Calculated properties

Compound & Space group & Case & Functional & Remark & Surface energy [J/m2] & measured \\
\hline
rutile nickel difluoride & - & (001) surface plane, 7.7 Å film & MACE-MPA-0 (machine-learned potential) & - & 1.38 & - \\
BaSrRh4Ge4 & C2/m & (010) surface, 6.3 Å film & PBE & doubtful: it includes the strain energy of another functional's geometry & 1.15 & - \\
orthorhombic Cd$_5$SSe$_4$ & Imm2 & (100) surface plane, 4.3 Å film & r2SCAN & - & 0.32 & - \\
Hf4AgIn & C2/m & (100) surface, 5.8 Å film & rSCAN & doubtful: it includes the strain energy of another functional's geometry & 2.92 & - \\
hexagonal close-packed elemental ruthenium & - & (0001) surface plane, 17.2 Å film & PBE & - & 2.65 & - \\
tetragonal Ni$_2$FeBe & P4/mmm & (110) surface plane, 5.4 Å film & SevenNet-0 (machine-learned potential) & - & 2.09 & - \\
orthorhombic ZnSiN2 & Pna21 & (100) surface, 13.1 Å film & PBE & doubtful: it includes the strain energy of another functional's geometry & 2.12 & - \\
B2 CoTi & - & (110) surface plane, 6.3 Å film & PBE & - & 1.86 & - \\
Ni2AsBi & P-6m2 & (11-20) surface, 5.7 Å film & PBEsol & - & 1.03 & - \\
CuPt-ordered InAlP2 & R3m & (11-20) surface, 6.1 Å film & LDA & doubtful: it includes the strain energy of another functional's geometry & 0.97 & - \\
CrSi2 & P6422 & (0001) surface, 8.5 Å film & PBEsol & doubtful: it includes the strain energy of another functional's geometry & 2.15 & - \\
PtNiGe2 & P21/m & (010) surface, 7.2 Å film & PBEsol & - & 1.56 & - \\
orthorhombic nickel monogermanide & - & (100) surface plane, 10.6 Å film & PBE & doubtful: it includes the strain energy of another functional's geometry & 1.66 & - \\
trigonal Hg$_2$SeTe & P3m1 & (11$\bar{2}$0) surface plane, 6.6 Å film & LDA & - & 0.23 & - \\
tetragonal Ga$_4$Mo$_2$Sc & I4/mmm & (101) surface plane, 12.3 Å film & MACE-MPA-0 (machine-learned potential) & - & 1.40 & - \\
bcc indium metal & - & (001) surface plane, 11.5 Å film & PBE & - & 0.39 & In (I4/mmm): mean surface energy = 0.63 J/m² (generally measured just below melting point) \\